Computed values

- InGaZnO4 (amorphous, quench rate = 270 K/ps), O atom (bonded to 3 In and 1 Zn; 2.98 Å from the defect) at interstitial H (charge +1; as a hydroxyl; nearest metals Zn at 2.4 Å, Zn at 2.5 Å, Ga at 2.6 Å, In at 2.8 Å and Zn at 2.8 Å): DFT (r2SCAN) (remark: such values missed their lab check; a learned potential made the glass; includes a lasting rearrangement of the glass) quadrupole coupling C_Q of ¹⁷O 3.11 MHz, field-gradient asymmetry η 0.85